DFT results

DFT-r2SCAN gives a film, in (100) orientation, of Ta4Rh5 (thickness ≈ 8 Å, indexed as {110} in the underlying cubic cell, Co substituted for the outermost Rh) (remark: doubtful) a max. atomic spin moment ms of 1.955 μB.
SG4 predicts that a neutral hydrogen interstitial defect in VW2B2 (space group P4/mbm, #127) (relative to the pure elements, supercell of 30 atoms) (remark: doubtful: it includes the strain energy of another functional's geometry) has an E_form of 0.72 eV.
DFT-PBEsol gives a neutral W vacancy in WGa4 (space group Im-3m) (40-atom cell, W-rich) an E_form of 3.90 eV.
DFT-PBEsol gives a neutral Y-on-Zn antisite in YRuZn2 (space group I4/mmm) (32-atom cell, from the pure elements) an E_form of 1.30 eV.
DFT-PBEsol gives Au substituting for Cu (site 2 of 2) in Cu3Zn (space group I4/mmm) (1 in 24) a N(E) within ~0.4 eV of EF of 0.278 states/eV per atom.
DFT-PBEsol gives phosphorus at the carbon position (next to 3 Hf and 3 W) in Hf2WTiC4 (space group R3m, #160) (site fraction 1/16) a N(E) within ~0.4 eV of EF of 0.194 states/eV per atom.
DFT-r2SCAN predicts that a neutral silicon vacancy (site 2 of 6) in SnSi6C (space group P3m1, #156) (32-site supercell) has a N(E) within ~0.4 eV of EF of 0.190 states/eV per atom.
MACE-MPA-0 (machine-learned potential) gives niobium at the titanium position in Ti2MoGe6 (space group C222, #21) (site fraction 1/8) an energy of substitution of 0.26 eV.
DFT-HSE06 gives arsenic at the nickel position in L12 trinickel silicide (site fraction 1/24) an energy of substitution of 1.09 eV.
DFT (LDA) gives Ge substituting for Ga in Sc3Zn7Ga2 (space group C2/m) (1 in 6) a N(E) within ~0.4 eV of EF of 0.612 states/eV per atom.
rMS-RPBEl predicts that an atomically thin sheet of ordered PtS0.5Se1.5 (space group P2_1/m, #11) (2 monolayers) has an E_vac − E_VBM of 5.12 eV.
DFT-HSE06 gives a (11-20)-oriented surface of CdAlSbS (space group R3m, #160) (10.6 Å thin film) a computed energy gap of 1.84 eV.